CH₃CHNHCH₃ adsorbed on the Rh (111) facet by rev-vdW-DF2 → nearest-neighbour C_ads–Rh_surf distance 2.10 Å, nearest-neighbour N_ads–Rh_surf distance 2.12 Å, C-C bond length of the adsorbed species 1.52 Å, internal C-N bond length of the adsorbate 1.48 Å